Computed values

At the CCSD(T)//ωB97X-D3(BJ) level, the gas-phase dissociative electron attachment e⁻ + AsH2(vinyl) → AsH(vinyl)⁻ + H (remark: not checked against measurements) shows a reaction threshold energy from thermochemistry at 0 K of 1.69 eV.

At the LAK on r²SCAN geometries level, a Ga atom (bonded to 4 O; 3.88 Å from the defect) at an O vacancy (charge +2; the missing O was bonded to 2 Ga and 1 Zn; nearest metals Ga at 2.2 Å, Zn at 2.3 Å, Ga at 2.6 Å, Zn at 3.0 Å and Ga at 3.3 Å) in underdense amorphous InGaZnO₄ of density 5.24 g/cm³ (remark: such values missed their lab check; a learned potential made the glass; the structure isn't a minimum in HSE06; includes a lasting rearrangement of the glass) shows a ⁷¹Ga quadrupolar coupling constant C_Q of 19.5 MHz.

According to transition-state theory with Eckart tunneling on PW6B95-D3(BJ)//ωB97X-D3(BJ), MoO₂Br₂ + SiH₂Cl₂ → MoO(SiH₂ClO)Br₂Cl (addition, gas phase) (remark: not checked against measurements; may be far slower at low pressure) has a common logarithm of the high-pressure limiting rate coefficient in cm³ molecule⁻¹ s⁻¹ at 100 °C of -24.8, a common logarithm of the high-pressure limiting rate coefficient in cm³ molecule⁻¹ s⁻¹ at 200 °C of -22.8, a common logarithm of the high-pressure limiting rate coefficient in cm³ molecule⁻¹ s⁻¹ at 300 °C of -21.5 and a common logarithm of the high-pressure limiting rate coefficient in cm³ molecule⁻¹ s⁻¹ at 400 °C of -20.5.

At the r²SCAN+rVV10//rev-vdW-DF2 level, the elementary step SiH₄* → SiH₃* + H* on N(CH₃)₂-covered Mo(110) with 4.5 preadsorbed N(CH₃)₂ per nm² (1.12 nm² surface supercell) (remark: the same calculation in rev-vdW-DF2 missed its lab check on clean surfaces' barriers; the layer rearranges into a higher form than its reference, and a lower one may exist; the clean surface's value is doubtful) shows a TS energy shift, covered minus clean surface, gas-referenced of 1.64 eV.

At the DFT-r2SCAN level, N in an interstitial position (Nᵢ) in low quartz (silicon dioxide) (charge -1, C1 symmetry, atom: the defect's N, with 1 O and 2 Si as neighbours) shows an Einstein frequency along the stiffest axis (all other atoms fixed) of 995 1/cm, an Einstein wavenumber along the intermediate principal axis (all other atoms fixed) of 788 1/cm and an Einstein wavenumber along the softest principal axis (all other atoms fixed) of 363 1/cm.

At the DFT-r2SCAN level, a V_O–N complex (2 N in place of 2 O next to the vacancy) near the a-SiO₂/a-InGaZnO₄ interface in model 2 (at a depth of 0.5 Å in amorphous InGaZnO₄ from interface 2) (remark: one site in one model; the defect moves or rebonds away from this site; a lower structure may be missing; includes a wider rearrangement of the stack; an unsure charge correction; not checked against measurements) shows a ΔE of passivation exchanging atoms with molecular N₂ and O₂ (negative means exothermic), EF = midgap of amorphous InGaZnO₄ of 7.33 eV.

At the HSE06 on r²SCAN geometries level, an O atom (bonded to 1 In, 1 Ga and 1 Zn at 1.86 to 2.03 Å) in amorphous InGaZnO_x (In/Ga/Zn molar ratio 1/3/2) (defect-free, melt-quenched sample 1) (remark: such values missed their lab check; a learned potential made the glass) shows an oxygen-17 quadrupolar coupling C_Q of 6.13 MHz.

According to B2GP-PLYP-D3(BJ)//ωB97X-D3(BJ), the SiH₃⁻ + Ge(SiH₃)₃ fragmentation channel in DEA to gaseous Ge(SiH₃)₄ (remark: not checked against measurements) has a reaction threshold energy from thermochemistry at 0 K of 1.76 eV.

According to r²SCAN with HSE06 band edges, a Ba-for-Ga substitution (Ba_Ga) in monoclinic gallia (4i Wyckoff site, 4 O neighbours, mean distance 1.85 Å, chemical potentials set to the elemental phases) (remark: not converged with the cell's size; not checked against measurements) has a defect formation energy at mid-gap of 3.24 eV and a q minimizing the formation energy E_f(q) at EF = Eg/2 above the VBM of -1 e.

According to r²SCAN+rVV10, a free-standing (110) film of 3 cation layers cut from rutile (P42/mnm) SnO2 (bare) (remark: this method missed its lab check) has a bulk-referenced out-of-plane strain between cation planes 1 and 2 (labeled from the surface, two-face average) of 1.2 %.

At the HSE06-D3(BJ)//r²SCAN+rVV10 level, the reaction O-[C3H9Si]* + Ru(EtCp)2 → O-Ru(EtCp)* + [C3H9Si]EtCp (Ru(EtCp)2 = bis(ethylcyclopentadienyl)ruthenium) at a full inhibitor layer of (dimethylamino)trimethylsilane (bound by SiMe3(NMe2) + H* → SiC3H9* + C2H7N; 3.9 per nm²) on non-crystalline Ta₂O₅ with 4.7 surface OH groups per square nanometer (1.27 nm² surface unit cell) (remark: not checked against measurements; from a constrained structure, not a true saddle; one patch of a glass that a learned potential made; the slab has a lower form) shows a transition-state level, with the zero of energy at the separated reactants of 5.85 eV.

According to transition-state theory on r²SCAN on r²SCAN+rVV10 geometries, one HF molecule in non-crystalline SiO₂ with 1 mol of OH per 6 mol of Si (simulation cell Si₃₆O₇₅H₆) (remark: not checked against measurements; the glass is a bond-switching model; may hold only below about 10^1 Pa; uncertain by an order of magnitude or more; a real film may be far more permeable; in some cells a lower path may be missing) has a base-10 logarithm of the dilute-gas permeability P in mol/(m s Pa) at 25 °C, median across 5 cells of -17.9.